DFT results

r²SCAN gives a Ga atom (bonded to 4 O; 3.49 Å from the defect) at an O vacancy holding two H (charge 0; as two H on metals; the missing O was bonded to 3 Ga; nearest metals Ga at 1.6 Å, Ga at 2.0 Å, Ga at 2.1 Å, Ga at 3.0 Å and Ga at 3.6 Å) in Ga$_{2}$O$_{3}$ with an amorphous structure (remark: such values missed their lab check; a learned potential made the glass) a quadrupole coupling C_Q of ⁷¹Ga of 9.4 MHz and a field-gradient asymmetry η of 0.53.
transition-state theory on rev-vdW-DF2 predicts that a single Ni adatom on monolayer h-BN under 1.5% of biaxial tension (remark: the same calculation in r2SCAN+rVV10 missed its lab check on barriers; the prefactor is assumed, and may be tenfold off) has a rate per path of hopping in the easiest direction (25 °C) of 1.3e+06 s⁻¹, a rate per path of hopping in the easiest direction (100 °C) of 3.6e+07 s⁻¹, a rate per path of hopping in the easiest direction (250 °C) of 1.7e+09 s⁻¹ and a rate per path of hopping in the easiest direction (400 °C) of 1.5e+10 s⁻¹.
r2SCAN with HSE06 band edges gives the Cu$_\text{i}$ defect in orthorhombic perovskite lead(II) zirconate (Pbam, #55) (remark: a lower state may be missing; less sure for a partly filled d or f shell; the carriers may be the host's own; the host's gap is unsure) a transition level above valence band (+3/+2) of 0.87 eV, a transition level below conduction band (+3/+2) of 2.98 eV, a transition level above valence band (+2/+1) of 1.40 eV, a transition level below conduction band (+2/+1) of 2.46 eV, a transition level above valence band (+1/-1) of 3.41 eV and a transition level below conduction band (+1/-1) of 0.44 eV.
HSE gives the V$_\text{Se}$ defect in zinc monoselenide (spin magnetic moments of 1 and 0 μB in charge states +1 and 0, respectively) (remark: one charge is never the lowest (negative U)) a transition level above valence band (+1/0) of 0.93 eV and a transition level below conduction band (+1/0) of 1.49 eV.
HSE gives O_i near the SiO$_{2}$/Si$_{0.75}$Ge$_{0.25}$(001) interface, Si$_{0.75}$Ge$_{0.25}$ strained to Si (7.0 Å into the Si0.75Ge0.25 from interface 2, bonded to 2 Si at charge 0) (remark: one site in one model; shallow levels aren't counted) a stable charge across the gap of Si0.75Ge0.25 of 0.00 e.
transition-state theory on HSE06-D3(BJ)//r2SCAN+rVV10 gives the reaction N-H* + BMe3 → N-BMe2* + CH4 (first ligand exchange) on β-Si$_{3}$N$_{4}$(0001) (NH$_{2}$: 6.0/nm², NH: 6.0/nm²) (cell area 1.50 nm²) (remark: r2SCAN+rVV10 missed its lab check on barriers) a log10 of the rate of crossing the barrier in s⁻¹ (from the gas at 1 Torr, per free site, 100 °C) of -8.7, a log10 of the rate of crossing the barrier in s⁻¹ (from the gas at 1 Torr, per free site, 200 °C) of -7.0, a log10 of the rate of crossing the barrier in s⁻¹ (from the gas at 1 Torr, per free site, 300 °C) of -5.9, a log10 of the rate of crossing the barrier in s⁻¹ (from the gas at 1 Torr, per free site, 400 °C) of -5.1, a log10 of the rate constant of crossing the barrier in s⁻¹ (from the adsorbed state, 100 °C) of -6.4 and a log10 of the rate constant of crossing the barrier in s⁻¹ (from the adsorbed state, 200 °C) of -2.2.
RPBE//r2SCAN+rVV10 predicts that the ligand transfer F* + SiF3Cl → Cl* + SiF4, which hands Cl to a top Zn atom (originally bonded to 4 F and 1 O) on fluorinated wz-ZnO(10-10), 11.9 F nm⁻² (1.34 nm² supercell) (remark: not checked against measurements; other bonds change too; the product has a lower form; the surface is metastable, as it has a lower form) has a reaction energy (from the separated reactants to the separated products) of 0.31 eV and a desorption energy of the gaseous product of -0.27 eV.
PW6B95-D3(BJ)//ωB97X-D3(BJ) predicts that the gas-phase reaction AlCl₂F + HF → AlClF₂ + HCl has a reaction enthalpy at 298 K of -23.8 kJ/mol.
GGA-PBEsol predicts that vacancy-compensated Lu-doped Pca2₁ HfO$_{2}$, Lu on 6.25% of cation sites and vacancies on 1.56% of O sites ((111) thin film, in-plane biaxial strain -2%, one Hf$_{30}$Lu$_{2}$O$_{63}$ quasirandom supercell, homogeneous ferroelectric switching along the Pbcm path in which O²⁻ penetrates the cation planes) (remark: the same calculation in r2SCAN+rVV10 missed its lab check; real films switch at far lower fields) has an intrinsic coercive field from the path's steepest slope (forward) of 18.6 MV/cm and an intrinsic coercive field from the path's steepest slope (backward) of 20.9 MV/cm.
harmonic transition-state theory on RPBE//rev-vdW-DF2 predicts that decomposition of Si$_{3}$H$_{8}$* to SiH$_{3}$SiH$_{2}$* + SiH$_{3}$* on t-WSi$_{2}$(112) with Si termination and a precoverage of 14.5 Si/nm² (supercell area of 1.24 nm²) (remark: the surface itself rearranges; the layer rearranges into a lower form than its reference; an adsorbed state may be short-lived; the search may have missed a lower arrangement of the layer; the reactant is unbound in this method, so this means little) has a log10 of the forward rate constant in s⁻¹ (200 °C) of -1.9, a log10 of the forward rate constant in s⁻¹ (300 °C) of 0.4 and a log10 of the forward rate constant in s⁻¹ (400 °C) of 2.1.
LDA predicts that BaTiO$_{3}$ perovskite (1 Al replacing Ti, 1 H interstitial, 8-f.u. cell) (stress-free P1 cell, most stable ordering found, pseudocubic frame with a ≤ b ≤ c) (remark: not checked against measurements; the cell is polar, so this may be a frozen ferroelectric's response; includes local shifts around the defects) has an ionic polarization from formal charges of 15.7 μC/cm².
GGA-PBEsol predicts that randomly placed Zr atoms on Mo sites in Mo (Im-3m) (6.0 per 100 lattice sites) has a shortest distance from Zr to the nearest Zr of 2.78 Å, a shortest distance from Zr to the nearest Mo of 2.67 Å and a shortest distance from Mo to the nearest Mo of 2.60 Å.
harmonic transition-state theory on r2SCAN+rVV10//rev-vdW-DF2 predicts that the reaction Cu(acac)2* → Cu(acac)* + acac* on Al-terminated θ-CuAl2(001) precovered with 1.1 acac per nm² (1.83 nm² cell, acac: acetylacetonate) (remark: the same calculation in rev-vdW-DF2 missed its lab check on clean surfaces' barriers; it may split as it lands; the saddle has no imaginary mode on a rigid slab; may be too fast, as any rise to the separated fragments isn't counted) has a log10 of the forward rate constant in s⁻¹ (200 °C) of 10.4, a log10 of the forward rate constant in s⁻¹ (300 °C) of 10.7 and a log10 of the forward rate constant in s⁻¹ (400 °C) of 11.0.
HSE predicts that Mg on C's site next to O on C's site in C (Fd-3m) (in its lowest form at each charge) (remark: the spin is unsure) has a change in formation energy at a hydrostatic volume change of -1.5% (charge 0) of 529 meV, a change in formation energy at a hydrostatic volume change of +1.5% (charge 0) of -523 meV, a change in formation energy at -2% biaxial strain in the (001) plane in the most favourable orientation (charge 0) of 927 meV and a change in formation energy at -1% strain under uniaxial stress along [110] in the most favourable orientation (charge 0) of 189 meV.
r2SCAN on r2SCAN+rVV10 geometries predicts that the reaction P=O + H2 → P(H)-OH of one molecule with one P=O bond in borophosphosilicate glass with a 3:2:14 molar ratio of boron to phosphorus to silicon (model composition Si$_{28}$B$_{6}$P$_{4}$O$_{75}$) (at one typical double bond, 1.45 Å long, between O bonded to 1 P in all and the attacked P, whose O ligands lie at 1.45, 1.56, 1.56 and 1.58 Å) (remark: barely checked against measurements; the glass is a bond-switching model; probably about 0.2 eV too low, to judge by coupled cluster on molecules) has a transition-state energy (relative to the free gas and the empty glass) of 2.26 eV and an activation barrier (from the molecule's lowest state beside the bond) of 1.89 eV.
r2SCAN+rVV10 with HSE06 band edges + a polaron self-interaction correction gives Ag on Zn's site in MgZnSe2 (P-4m2) (an ordered alloy) (remark: less sure for a partly filled d or f shell; may be too deep; the host's gap may be too narrow; this method missed its lab check) a transition level above valence band (0/-1) of 1.08 eV and a transition level below conduction band (0/-1) of 1.86 eV.